First-principles data

1. amorphous InGaZnO4 of low density (4.75 g/cm³), Ga atom (bonded to 4 O; 3.64 Å from the defect) at an O vacancy holding two H (charge +2; as one H on metal and a hydroxyl; the missing O was bonded to 2 In and 1 Zn; nearest metals In at 2.0 Å, Zn at 2.5 Å, Zn at 2.8 Å, Zn at 3.7 Å and Ga at 4.0 Å): r²SCAN (remark: such values missed their lab check; a learned potential made the glass; includes a lasting rearrangement of the glass) quadrupole coupling C_Q of ⁷¹Ga -11.7 MHz, field-gradient asymmetry η 0.63
2. In-Ga-Zn oxide (amorphous, 1:3:2 metal atomic ratio), Ga atom (neighbours O at 1.80, 1.81 and 1.81 Å; H at 1.72 Å; nearest metal Zn at 2.97 Å; 1.72 Å from the defect) at an O vacancy holding one H (charge -1; as H on metal; the missing O was bonded to 2 In, 1 Ga and 1 Zn; nearest metals Ga at 1.8 Å, In at 1.9 Å, Zn at 2.6 Å, In at 3.0 Å and Ga at 3.6 Å): LAK on r²SCAN geometries (remark: such values missed their lab check; a learned potential made the glass; it may ionize in a larger cell; metals trap two of the electrons, and in HSE06 such forms are almost never as stable as charge +1) quadrupole coupling C_Q of ⁷¹Ga 26.1 MHz, field-gradient asymmetry η 0.34
3. In-Ga-Zn oxide (amorphous, 1:1:4 metal atomic ratio), Ga atom (bonded to 4 O; 3.69 Å from the defect) at an O vacancy holding one H (charge -1; as H on metal; the missing O was bonded to 1 In, 1 Ga and 1 Zn; nearest metals Ga at 2.0 Å, In at 2.1 Å, Zn at 2.4 Å, In at 3.2 Å and Zn at 3.5 Å): r²SCAN (remark: such values missed their lab check; a learned potential made the glass; it may ionize in a larger cell; metals trap two of the electrons, and in HSE06 such forms are almost never as stable as charge +1) quadrupole coupling C_Q of ⁷¹Ga 11.1 MHz, field-gradient asymmetry η 0.63
4. amorphous In-Ga-Zn oxide (In:Ga:Zn = 4:1:1), Ga atom (neighbours O at 1.85, 1.86, 1.93 and 2.24 Å; H at 1.69 Å; nearest metal In at 3.08 Å; 1.69 Å from the defect) at an O vacancy holding one H (charge +1; as H on metal; the missing O was bonded to 2 In and 2 Ga; nearest metals Ga at 1.8 Å, Ga at 2.0 Å, In at 2.3 Å, In at 2.4 Å and Ga at 3.4 Å): HSE06 on r²SCAN geometries (remark: such values missed their lab check; a learned potential made the glass) quadrupole coupling C_Q of ⁷¹Ga -22.6 MHz, field-gradient asymmetry η 0.42
5. amorphous In-Ga oxide (In:Ga = 1:5), Ga atom (bonded to 4 O; 2.35 Å from the defect) at an O vacancy holding one H (charge +1; as H on metal; the missing O was bonded to 3 Ga; nearest metals Ga at 2.0 Å, Ga at 2.2 Å, Ga at 2.7 Å, Ga at 3.0 Å and Ga at 3.3 Å): LAK on r²SCAN geometries (remark: such values missed their lab check; a learned potential made the glass; includes a lasting rearrangement of the glass) quadrupole coupling C_Q of ⁷¹Ga 20.4 MHz
6. indium gallium oxide (amorphous, 1 In per 2 Ga), Ga atom (bonded to 5 O at 1.87 to 2.11 Å), defect-free, quenched sample 1: r²SCAN (remark: such values missed their lab check; a learned potential made the glass) quadrupole coupling C_Q of ⁷¹Ga 14.0 MHz, field-gradient asymmetry η 0.38
7. amorphous Ga<sub>2</sub>O<sub>3</sub> (a-Ga<sub>2</sub>O<sub>3</sub>), Ga atom (neighbours O at 1.82, 1.84, 1.86 and 1.91 Å; nearest metal Ga at 2.97 Å; 2.85 Å from the defect) at an O vacancy (charge +2; the missing O was bonded to 3 Ga; nearest metals Ga at 2.6 Å, Ga at 2.8 Å, Ga at 2.8 Å, Ga at 3.0 Å and Ga at 3.2 Å): r²SCAN (remark: such values missed their lab check; a learned potential made the glass; the sign means little, as η is near 1) quadrupole coupling C_Q of ⁷¹Ga -19.3 MHz, field-gradient asymmetry η 0.95
8. amorphous In-Ga-Zn oxide (In:Ga:Zn = 3:1:2), Ga atom (bonded to 5 O; 2.97 Å from the defect) at interstitial H (charge +1; as a hydroxyl; nearest metals In at 2.5 Å, Zn at 2.5 Å, Zn at 2.5 Å, Ga at 2.7 Å and Ga at 3.0 Å): HSE06 on r²SCAN geometries (remark: such values missed their lab check; a learned potential made the glass; the sign means little, as η is near 1) quadrupole coupling C_Q of ⁷¹Ga 9.5 MHz
9. In-Ga-Zn oxide (amorphous, 1:2:1 metal atomic ratio), Ga atom (bonded to 5 O at 1.91 to 2.10 Å), defect-free, quenched sample 1: LAK on r²SCAN geometries (remark: such values missed their lab check; a learned potential made the glass) quadrupole coupling C_Q of ⁷¹Ga 22.7 MHz
10. indium gallium oxide (amorphous, 3 In per 1 Ga), Ga atom (bonded to 5 O at 1.84 to 2.07 Å), defect-free, quenched sample 2: LAK on r²SCAN geometries (remark: such values missed their lab check; a learned potential made the glass) quadrupole coupling C_Q of ⁷¹Ga -15.5 MHz
11. gallium zinc oxide (amorphous, 5 Ga per 1 Zn), Ga atom (bonded to 4 O at 1.81 to 1.84 Å), defect-free, quenched sample 1: LAK on r²SCAN geometries (remark: such values missed their lab check; a learned potential made the glass) quadrupole coupling C_Q of ⁷¹Ga -8.0 MHz
12. In-Ga-Zn oxide (amorphous, 2:1:2 metal atomic ratio), Ga atom (bonded to 4 O; 3.49 Å from the defect) at an O vacancy (charge 0; the missing O was bonded to 3 In and 1 Ga; nearest metals Ga at 1.8 Å, In at 2.0 Å, In at 2.4 Å, In at 2.5 Å and Ga at 3.5 Å): r²SCAN (remark: such values missed their lab check; a learned potential made the glass) quadrupole coupling C_Q of ⁷¹Ga -21.9 MHz, field-gradient asymmetry η 0.53
13. In-Ga-Zn oxide (amorphous, 1:3:6 metal atomic ratio), Ga atom (bonded to 4 O at 1.83 to 1.92 Å) (the lower in coupling of 2 such), defect-free, quenched sample 1: HSE06 on r²SCAN geometries (remark: such values missed their lab check; a learned potential made the glass) quadrupole coupling C_Q of ⁷¹Ga 13.5 MHz
14. In-Ga-Zn oxide (amorphous, 2:2:1 metal atomic ratio), Ga atom (bonded to 4 O at 1.84 to 1.92 Å), defect-free, quenched sample 7: HSE06 on r²SCAN geometries (remark: such values missed their lab check; a learned potential made the glass) quadrupole coupling C_Q of ⁷¹Ga -17.5 MHz
15. amorphous In-Ga oxide (In:Ga = 1:1), Ga atom (bonded to 6 O at 1.86 to 2.15 Å), defect-free, quenched sample 3: HSE06 on r²SCAN geometries (remark: such values missed their lab check; a learned potential made the glass) quadrupole coupling C_Q of ⁷¹Ga -24.3 MHz
16. In-Ga-Zn oxide (amorphous, 1:4:1 metal atomic ratio), Ga atom (bonded to 5 O; 3.71 Å from the defect) at an O vacancy holding one H (charge +1; as H on metal; the missing O was bonded to 1 In and 2 Ga; nearest metals Ga at 1.9 Å, In at 2.5 Å, Ga at 2.9 Å, Ga at 2.9 Å and Ga at 3.3 Å): r²SCAN (remark: such values missed their lab check; a learned potential made the glass; the sign means little, as η is near 1) quadrupole coupling C_Q of ⁷¹Ga 13.6 MHz, field-gradient asymmetry η 0.92
17. In-Ga-Zn oxide (amorphous, 1:1:2 metal atomic ratio), Ga atom (bonded to 4 O; 3.74 Å from the defect) at an O vacancy (charge 0; the missing O was bonded to 2 In and 2 Zn; nearest metals Zn at 1.7 Å, In at 2.2 Å, In at 2.6 Å, Zn at 3.0 Å and Ga at 3.1 Å): HSE06 on r²SCAN geometries (remark: such values missed their lab check; a learned potential made the glass) quadrupole coupling C_Q of ⁷¹Ga 22.5 MHz
18. In-Ga-Zn oxide (amorphous, 2:3:1 metal atomic ratio), Ga atom (bonded to 4 O; 2.35 Å from the defect) at interstitial H (charge +1; as a hydroxyl; nearest metals Ga at 2.4 Å, In at 2.6 Å, In at 2.9 Å, Zn at 3.0 Å and Ga at 3.1 Å): LAK on r²SCAN geometries (remark: such values missed their lab check; a learned potential made the glass; includes a lasting rearrangement of the glass) quadrupole coupling C_Q of ⁷¹Ga 16.8 MHz